Calculated properties

When chalcopyrite ZnSiAs2 is calculated with r2SCAN, the largest thickness-shear coupling k² is 0.2 %, the thin-film piezo coefficient e31f (max.) is 0.16 C/m² and the maximum thin-film energy harvesting figure of merit is 0.2 GPa. When PtNa2F6 in #150 is calculated with r2SCAN, the largest thickness-shear coupling k² is 0.3 %, the thin-film piezo coefficient e31f (max.) is 0.06 C/m² and the maximum thin-film energy harvesting figure of merit is 0.11 GPa. We ran r²SCAN+rVV10 and r²SCAN on ordered CdTe0.875Se0.125 in #216 and found that its largest thickness-shear coupling k² is 0.6 %, its thin-film piezo coefficient e31f (max.) is 0.11 C/m² and its maximum thin-film energy harvesting figure of merit is 0.1 GPa. When wurtzite LiBr is calculated with r2SCAN, the largest thickness-shear coupling k² is 8.8 %, the thin-film piezo coefficient e31f (max.) is 0.27 C/m² and the maximum thin-film energy harvesting figure of merit is 1.6 GPa. When K3B6O10Br in #160 is calculated with r2SCAN, the largest thickness-shear coupling k² is 2.8 %, the thin-film piezo coefficient e31f (max.) is 0.27 C/m² and the maximum thin-film energy harvesting figure of merit is 1.6 GPa. We ran r²SCAN+rVV10 and r²SCAN on Ga5As3Se3 in #25 and found that its largest thickness-shear coupling k² is 1.1 %, its thin-film piezo coefficient e31f (max.) is 0.17 C/m² and its maximum thin-film energy harvesting figure of merit is 0.28 GPa. When BaBS3 in #1 is calculated with r²SCAN+rVV10 and r²SCAN, the largest thickness-shear coupling k² is 5.6 %, the thin-film piezo coefficient e31f (max.) is 0.47 C/m² and the maximum thin-film energy harvesting figure of merit is 2.7 GPa. When Ti2Zn2BaO7 in #44 is calculated with r2SCAN, the largest thickness-shear coupling k² is 16.8 %, the thin-film piezo coefficient e31f (max.) is 1.61 C/m² and the maximum thin-film energy harvesting figure of merit is 19.0 GPa.